Crystal  Space group  Method  Elastic constant C44 [GPa]
Au2In3Sb (gold indium antimonide)  #160  PET-OMAD-S (machine-learned potential)  7.94